First-principles data

| formula | space group | case | functional | remark | average DOS within approximately ±0.4 eV of the Fermi level [states/eV per atom] |
|---|---|---|---|---|---|
| La-Ir-Co-Au compound La<sub>6</sub>Ir<sub>2</sub>CoAu | R3 | point defect Pd<sub>Au</sub>, substitution level 1/4 | AM05 | - | 0.773 |
| Al3B4N6As | R3m | Ge substituting for B (site 1 of 4), 6.25% Ge | r2SCAN+SOC | - | 0.057 |
| NaCl-type gallium telluride | - | point defect I<sub>Te</sub>, substitution level 1/16 | r2SCAN | - | 0.390 |
| ditantalum silicide | I4/mcm | point defect Ir<sub>Si</sub>, substitution level 1/8 | r2SCAN | - | 0.545 |
| Sr2Pd4GeAs3 | C222 | Ba substituting for Sr, 1 in 6 | r2SCAN | - | 0.495 |
| Mg-Pt-Al compound Mg<sub>3</sub>Pt<sub>3</sub>Al<sub>2</sub> | P6<sub>3</sub>/mcm | - | r2SCAN+rVV10 | - | 0.346 |
| Mg2Rh2Al | P4/mbm | - | HSE06 | - | 0.201 |
| Mg8Pt2Ni | C2/m | - | WC | - | 0.384 |
| V7Pt | Im-3m | Fe substituting for Pt, 1 in 4 | BEEF-vdW | doubtful: the average over energy may be far from the value at the Fermi level itself, and can even change the other way | 1.206 |
| La-Sc-Al compound LaScAl<sub>2</sub> | Fm-3m | - | r2SCAN+rVV10 | - | 0.441 |
| Ru-Rh-Zn-Sn compound RuRhZnSn | F-43m | point defect Al<sub>Zn</sub>, substitution level 1/8 | r2SCAN+D3(BJ) | - | 0.286 |
| Ti-Nb-Rh compound Ti<sub>4</sub>Nb<sub>4</sub>Rh | I4/mmm | point defect Nb<sub>Ti</sub> (q = 0), 27 atoms per supercell | PBEsol | - | 1.299 |
| Hf-Pt-Au compound Hf<sub>4</sub>Pt<sub>3</sub>Au | Pm | - | r2SCAN | - | 0.588 |
| hafnium zirconium nitride (HfZr<sub>3</sub>N<sub>4</sub>) | P-6m2 | point defect V<sub>Zr</sub> (q = 0) (site 1 of 2), 32 atoms per supercell | OFR2 | - | 0.270 |
| Zr-Ti-Al compound Zr<sub>2</sub>TiAl<sub>3</sub> | P6<sub>3</sub>/mmc | point defect Al<sub>Zr</sub> (q = 0), 36 atoms per supercell | HSE06 | - | 0.582 |
| Co<sub>2</sub>Ni<sub>6</sub>SiGe<sub>3</sub> | Pm | point defect Si<sub>Co</sub> (q = 0) (next to 3 Ge, 8 Ni and 2 Si), 24 atoms per supercell | optB88-vdW | - | 0.476 |